DFT results

Formula & Space group & Case & Theory & Vacuum work function [eV] \\
\hline
tetragonal Sc$_{4}$Ni$_{3}$Zn(0 0 1) surface & P4/mmm & 2 Sc termination above 2 Ni & DFT-r2SCAN & 3.39 \\
La3SnO2 & I4/mmm & (101) surface, ending in half a plane of Sn over La & DFT-r2SCAN & 3.05 \\
tetragonal ordered Hf$_{0.2}$Zr$_{0.8}$C(0 0 1) surface & I4/mmm & ZrC termination above ZrC and HfC & DFT-r2SCAN & 4.04 \\
C14 Laves phase TiFe2 & P63/mmc & (10-11) surface, ending in Ti over 2 Fe & DFT-r2SCAN & 4.02 \\